r2SCAN with HSE06 band edges gives Er replacing C in zinc blende CSi (atoms exchanged with reservoirs of the pure elements) (remark: not converged with the cell's size; the guest's 4f shell is frozen; not checked against measurements) a formation energy with Fermi level in mid gap of 8.79 eV and a most stable charge with Fermi level in mid gap of 2 e. hybrid DFT (HSE06) predicts that a W_Hf center in ordered Hf0.5Zr0.5O2 [P-1] (ordered compound, μi set to the pure elements) (remark: a hybrid suits this metal reservoir poorly; not checked against measurements) has a formation energy with Fermi level in mid gap of 5.24 eV, a most stable charge with Fermi level in mid gap of 2 e, a formation energy with Fermi level at valence band top (charge +2) of -0.21 eV, a formation energy with Fermi level at valence band top (charge +1) of 2.69 eV, a formation energy with Fermi level at valence band top (charge 0) of 6.20 eV and a formation energy with Fermi level at valence band top (charge -1) of 11.35 eV. r2SCAN with HSE06 band edges predicts that interstitial Ru in monoclinic ZrO2 [P21/c] (with the pure elements as reservoirs) (remark: a lower state may be missing; not checked against measurements) has a formation energy with Fermi level in mid gap of 3.52 eV and a most stable charge with Fermi level in mid gap of 2 e.